First-principles data

According to GGA-PBE, the (11-20) surface of InGaNAs (P3m1) (7.6 Å film) has a conduction band minimum below the vacuum level of 4.56 eV. At the MACE-MPA-0+D3(BJ) (machine-learned potential) level, BiSbSeTe2 (P21/m) shows a ΔEf of -0.25 eV per atom. At the GGA-PBE level, a (010) film of Ta2O5 (about 13 Å thick) shows a conduction band minimum below the vacuum level of 4.65 eV. At the GGA-PBEsol level, a neutral Cu interstitial in Ga2AlP3 (P3m1) (24-atom cell, from the pure elements) shows an energy of formation of 1.81 eV.